LDA+SOC predicts that chalcopyrite magnesium germanium diphosphide (at p = 1.5 GPa) (remark: without LO-TO splitting) has a top zone-centre optical mode of 398 cm⁻¹.
HSEsol gives SrCuBiF (P4/nmm) a calculated band gap of 0.0 eV.
AK13 gives orthorhombic LiYLuF<sub>7</sub> (Amm2, #38) a calculated band gap of 7.7 eV.
PBEsol+U gives ZnCdO2 (P4/mmm) (remark: without LO-TO splitting) a top zone-centre optical mode of 515 cm⁻¹.